First-principles data

- HfSeTe (P2$_{1}$/m), 2D sheet, layer number N = 1: DFT (LDA) density of states within about 0.2 eV of the Fermi energy 0.165 states/eV per atom